First-principles data

Task: estimate the r2SCAN result for Co3PtGa5 (10-17) (space group R3m, rhombohedral).
Answer: surface energy 1.30 J/m²

Task: estimate the r2SCAN result for cubic Laves phase ThOs2.
Answer: density 17.87 g/cm³, energy above competing phases 9 meV/atom, cohesive energy 7.64 eV/atom and states at Fermi level 0.77 per eV per atom

Q: What does PBEsol give for RhCuSi (space group Pnma, orthorhombic)?
A: The formation energy is -0.48 eV per atom.

Q: What does r2SCAN give for MgGeTeO6 (space group P312, trigonal)?
A: The volume is 10.8 Å³ per atom.

Q: What does a fit to the RPA's screening (on r²SCAN's bands) give for LiCdBSe3 (space group Cc)?
A: The inverse range of the screening is 1.21 Å⁻¹.

In the lab, CuAlTe2 (I-42d) shows a band gap of 2.06 eV and a band gap of 2.06 eV (approximate).
Q: What does HSE06 give for chalcopyrite copper aluminum ditelluride?
A: The theoretical least direct gap is 2.20 eV and the theoretical band gap with spin-orbit coupling is 1.99 eV.

Task: estimate the r2SCAN result for SrCa4Ir (space group C2/c, monoclinic).
Answer: net magnetic moment 0.00 μB per atom

Task: estimate the HSE06 result for TiGeO4 (space group I41md, tetragonal).
Answer: net magnetic moment 0.00 μB per atom

Task: estimate the r2SCAN result for MnGeO4 (010) (space group Cmmm, orthorhombic).
Answer: ionization potential 7.41 eV

Task: estimate the r2SCAN result for CoTi3I2 (space group P63mc, hexagonal).
Answer: formation energy -0.33 eV per atom

Q: What does r²SCAN+rVV10, from the optical spectrum give for Pt3AuIn7Sn (space group R3m, rhombohedral)?
A: The plasma energy of the free electrons is 6.81 eV.

Task: estimate the r2SCAN result for BiSn4PTe4 (space group R3m, rhombohedral).
Answer: bulk modulus 32 GPa

Q: What does r2SCAN give for TiWSi4 (space group P6422)?
A: The net magnetic moment is 0.00 μB per atom.

Task: estimate the r²SCAN+rVV10 result for GaAl4P5 (space group R3m, rhombohedral).
Answer: bulk modulus 91 GPa

Task: estimate the r2SCAN result for Ag3Zn5Al3 (space group P3m1, trigonal).
Answer: root-mean-square Fermi velocity 9.80 10⁵ m/s, plasma frequency along a 6.78 eV, plasma frequency along b 6.78 eV and plasma frequency along c 6.02 eV

Task: estimate the r²SCAN+rVV10 result for Ba2AuP (space group Cmcm).
Answer: density 6.93 g/cm³, energy above competing phases 49 meV/atom and cohesive energy 3.99 eV/atom

Task: estimate the rev-vdW-DF2 result for KMoOCl5 (space group C2/m, monoclinic).
Answer: density 2.56 g/cm³ and energy above competing phases 16 meV/atom

Task: estimate the HSE06 result for La3Si6N11 (space group P4bm, tetragonal).
Answer: theoretical band gap 4.28 eV

Q: What does r2SCAN give for YBiGaAlO6 (space group P21, monoclinic)?
A: The bulk modulus is 196 GPa.

Q: What does PBEsol give for the (331) surface of Ru2NbGe (space group Fm-3m)?
A: The surface energy is 1.67 J/m².

Task: estimate the HSE06 result for HgW2Re4Se8 (space group P-1, triclinic).
Answer: formation energy -0.41 eV per atom

Task: estimate the r²SCAN+U result for orthorhombic calcium manganite.
Answer: density 4.61 g/cm³ and energy above competing phases 12 meV/atom

Q: What does r²SCAN+rVV10 give for AcMgSb2 (100) (space group Pbcm, orthorhombic)?
A: The surface energy is 0.89 J/m².

Task: estimate the the spin-polarised Bethe-Salpeter equation (on G0W0's levels from HSE06) result for T′-La2CuO4 (space group I4/mmm).
Answer: energy of the lowest d-d exciton by the Bethe-Salpeter equation 2.09 eV

Task: estimate the r2SCAN result for Si2As2O7 (space group C2, monoclinic).
Answer: shear modulus 10 GPa and Young's modulus 25 GPa

Q: What does r²SCAN+rVV10 give for 2H-CuScO2 (space group P63/mmc)?
A: The formation energy is -2.62 eV per atom.

Task: estimate the PBEsol result for Zn(OH)2·H2O (space group P1, triclinic).
Answer: largest coupling of a shear thickness vibration 12.2 %, largest transverse coefficient e31,f of a clamped film 0.29 C/m² and largest harvesting figure e31,f²/ε 1.6 GPa

Task: estimate the Ziman's formula (on r²SCAN's electron-phonon coupling, with PBEsol's spin-orbit correction) result for Sc2HfB6 (space group P6/mmm) (spin-orbit: if heavy).
Answer: rise of the phonon-limited resistivity with temperature at 300 K in r2SCAN, with any correction for spin-orbit coupling 0.553 % per K

Task: estimate the r2SCAN result for Ba3Lu2YInO9 (space group R3, rhombohedral).
Answer: volume 16.1 Å³ per atom

Q: What does HSE06 give for AgMg2InS4 (space group Cmmm)?
A: The volume is 18.9 Å³ per atom.

Q: What does HSEsol give for AgAuI2 (space group C2/c)?
A: The static dielectric constant is 7.6.

Q: What does r2SCAN give for NaLi5Zn3Se3S3 (space group P31m, trigonal)?
A: The net magnetic moment is 0.00 μB per atom.